DFT results

InGaZnO4 in a low-density amorphous state at 5.24 g/cm³, O atom (bonded to 1 In, 1 Ga and 2 Zn at 1.88 to 2.29 Å), defect-free, quenched sample 8
functional: LAK on r2SCAN geometries
remark: such values missed their lab check; a learned potential made the glass; the sign means little, as η is near 1
nuclear quadrupole coupling constant C_Q of ¹⁷O: -1.61 MHz